* In in R-3m, rhombohedral: r2SCAN density 7.078 g/cm³, lattice constant a 3.607 Å, lattice constant c 7.171 Å, mean distance from the In site to its 6 nearest neighbours 3.170 Å; vs expt.: In (face-centred tetragonal, I4/mmm): density 7.31 g/cm³ (293 K)
* ordered CsI0.5Br0.5 in P4/mmm, tetragonal: PBE density 4.225 g/cm³, mean distance to the nearest neighbour 3.891 Å, lattice constant a 4.525 Å, lattice constant c 9.070 Å, mean distance from the I site to its 8 nearest neighbours 3.986 Å
* ordered HfS1.5Se0.5 in Cm, monoclinic: PBE+D3(BJ) density 6.656 g/cm³, mean distance to the nearest neighbour 2.546 Å, lattice constant a 12.43 Å, lattice constant b 3.537 Å, lattice constant c 6.126 Å, β of the conventional cell 99.69 °
* Cu4PtSc in F-43m, cubic: LDA density 10.73 g/cm³, mean distance to the nearest neighbour 2.515 Å, lattice constant a 6.739 Å, mean distance from the Sc site to its 16 nearest neighbours 2.825 Å
* WZrO5 in I4mm, tetragonal: r2SCAN density 4.297 g/cm³, mean distance to the nearest neighbour 1.873 Å, lattice constant a 5.318 Å, lattice constant c 9.704 Å, mean distance from the Zr site to its 5 nearest neighbours 2.028 Å
* PbHgSTe in P3m1, trigonal: PBEsol density 7.205 g/cm³, mean distance to the nearest neighbour 2.715 Å, lattice constant a 4.800 Å, lattice constant c 6.553 Å, mean distance from the Pb site to its 4 nearest neighbours 2.859 Å
* MnWO4 in Cmmm, spins alternating (010) planes: PBEsol density 8.053 g/cm³, mean distance to the nearest neighbour 1.928 Å; vs expt.: MnWO4 (huebnerite, P2/c): density 7.12 g/cm³
* MgB12C2 in R-3m, rhombohedral: PBEsol density 2.566 g/cm³, mean distance to the nearest neighbour 1.672 Å, lattice constant a 5.581 Å
* AsSbSTe2 in R3m, rhombohedral: PBE+D3(BJ) density 6.103 g/cm³, mean distance to the nearest neighbour 2.828 Å, lattice constant a 4.011 Å, lattice constant c 28.36 Å, mean distance from the As site to its 6 nearest neighbours 2.786 Å
* Hf3Sb2S3 in P-62m, hexagonal: PBEsol density 8.196 g/cm³, mean distance to the nearest neighbour 2.597 Å, lattice constant a 7.218 Å, lattice constant c 3.930 Å, mean distance from the Sb site to its 6 nearest neighbours 2.974 Å
* Sn2CaBaO6 in Imm2, orthorhombic: PBEsol density 6.316 g/cm³, mean distance to the nearest neighbour 2.153 Å, lattice constant a 5.784 Å, lattice constant b 8.074 Å, lattice constant c 5.752 Å, mean distance from the Ca site to its 5 nearest neighbours 2.437 Å
* Nb2Hf3Se10 in I4/mmm, tetragonal: r2SCAN density 7.440 g/cm³, mean distance to the nearest neighbour 2.788 Å, lattice constant a 4.574 Å, lattice constant c 32.24 Å, mean distance from the Se site to its first shell of neighbours 3.032 Å
* ZrHfSi2O8 in Pm, monoclinic: PBEsol density 3.706 g/cm³, mean distance to the nearest neighbour 1.751 Å, lattice constant a 4.143 Å, lattice constant b 5.946 Å, lattice constant c 8.255 Å, β of the conventional cell 90.06 °
* PtWS2Se2 in Imm2, orthorhombic: PBE density 7.508 g/cm³, mean distance to the nearest neighbour 2.430 Å, lattice constant a 6.827 Å, lattice constant b 7.516 Å, lattice constant c 10.36 Å, mean distance from the W site to its 6 nearest neighbours 2.511 Å
* H2InFeS4 in Pm, monoclinic: PBEsol density 3.811 g/cm³, mean distance to the nearest neighbour 1.943 Å, lattice constant a 3.550 Å, lattice constant b 4.473 Å, lattice constant c 8.444 Å, β of the conventional cell 102.1 °
* ordered ReSe1.5Te0.5 in P3m1, trigonal: rev-vdW-DF2 density 9.542 g/cm³, mean distance to the nearest neighbour 2.560 Å, lattice constant a 3.367 Å, lattice constant c 13.06 Å, mean distance from the Re site to its 6 nearest neighbours 2.582 Å
* MgGeO2 in P4mm, tetragonal: PBE+D3(BJ) density 3.624 g/cm³, mean distance to the nearest neighbour 2.002 Å, lattice constant a 3.773 Å, lattice constant c 4.151 Å, mean distance from the Ge site to its 4 nearest neighbours 2.095 Å
* BiPb5 in R32, rhombohedral: PBEsol density 11.56 g/cm³, mean distance to the nearest neighbour 3.461 Å, lattice constant a 6.000 Å, lattice constant c 17.21 Å, mean distance from the Bi site to its 12 nearest neighbours 3.480 Å
* PtTiS4 in P-3m1, trigonal: PBE+D3(BJ) density 5.647 g/cm³, mean distance to the nearest neighbour 2.406 Å, lattice constant a 3.477 Å, lattice constant c 10.43 Å, mean distance from the Ti site to its 6 nearest neighbours 2.438 Å
* SnPbO2 in P4mm, tetragonal: PBE+D3(BJ) density 7.945 g/cm³, mean distance to the nearest neighbour 2.254 Å
* PbZnEr in F-43m, cubic, -1.5% biaxial strain in the (001) plane: PBEsol (remark: not the ground state) density 10.16 g/cm³, mean distance to the nearest neighbour 2.858 Å, shortest distance from Zn to its first shell of neighbours 2.858 Å, longest distance from Zn to its first shell of neighbours 2.858 Å, strain normal to the (001) plane 0.790 %
* AlCl3 in Cmcm, orthorhombic: PBE density 2.260 g/cm³, mean distance to the nearest neighbour 2.352 Å, lattice constant a 8.815 Å, lattice constant b 14.94 Å, lattice constant c 8.929 Å, mean distance from the Cl site to its 2 nearest neighbours 2.355 Å; vs expt.: AlCl3 (C2/m): density 2.44 g/cm³ (288 to 298 K)
* TaTiSe4 in P-6m2: PBE+D3(BJ) density 7.090 g/cm³, mean distance to the nearest neighbour 2.578 Å, lattice constant a 3.435 Å, lattice constant c 12.48 Å, mean distance from the Ti site to its 6 nearest neighbours 2.558 Å
* Ge2Ga2Se5 in P-3m1: rev-vdW-DF2 density 5.638 g/cm³, mean distance to the nearest neighbour 2.655 Å, lattice constant a 3.839 Å, mean distance from the Se site to its first shell of neighbours 2.729 Å
* IrIn in Pm-3m, cubic: PBEsol density 15.37 g/cm³, mean distance to the nearest neighbour 2.783 Å, lattice constant a 3.213 Å, mean distance from the Ir site to its 8 nearest neighbours 2.783 Å
* TiSi3C3Sn in P3m1: PBE density 4.216 g/cm³, mean distance to the nearest neighbour 2.007 Å, lattice constant a 3.195 Å, lattice constant c 12.78 Å, mean distance from the Ti site to its 4 nearest neighbours 2.670 Å
* rock-salt TiN, +1% biaxial strain in the (110) plane: PBEsol density 5.445 g/cm³, mean distance to the nearest neighbour 2.108 Å, shortest distance from Ti to its first shell of neighbours 2.108 Å, longest distance from Ti to its first shell of neighbours 2.124 Å, strain normal to the (110) plane -0.583 %; vs expt.: unstrained TiN (Fm-3m): density 5.43 g/cm³ (theoretical density)
* cubic TiBaO3 in Pm-3m, cubic, -2.4% uniaxial strain along [110]: r2SCAN density 6.157 g/cm³, mean distance to the nearest neighbour 2.140 Å, shortest distance from Ba to its first shell of neighbours 2.756 Å, longest distance from Ba to its first shell of neighbours 2.834 Å, mean transverse strain 0.566 %; vs expt.: unstrained TiBaO3 (cubic, Pm-3m): density 6.02 g/cm³
* In4CuNi in I422, tetragonal: PBEsol density 8.702 g/cm³, mean distance to the nearest neighbour 2.718 Å, lattice constant a 6.482 Å, lattice constant c 5.282 Å, mean distance from the Ni site to its 10 nearest neighbours 2.734 Å
* Fe2YSi2 in I4/mmm: PBEsol density 5.885 g/cm³, mean distance to the nearest neighbour 2.404 Å, lattice constant a 3.919 Å, lattice constant c 9.434 Å, mean distance from the Y site to its 16 nearest neighbours 3.057 Å; vs expt.: a = 3.907, c = 9.927 Å (ThCr2Si2 type)
* InKClBr in P4mm, tetragonal: PBEsol density 3.980 g/cm³, mean distance to the nearest neighbour 3.254 Å, lattice constant a 3.817 Å, lattice constant c 7.710 Å, mean distance from the K site to its 14 nearest neighbours 3.529 Å
* cubic perovskite ZrBaO3, -2.4% uniaxial strain along [001]: PBEsol density 6.328 g/cm³, mean distance to the nearest neighbour 2.248 Å, shortest distance from Zr to its first shell of neighbours 2.045 Å, longest distance from Zr to its first shell of neighbours 2.106 Å, mean transverse strain 0.517 %; vs expt.: unstrained ZrBaO3 (cubic perovskite, Pm-3m): density 6.24 g/cm³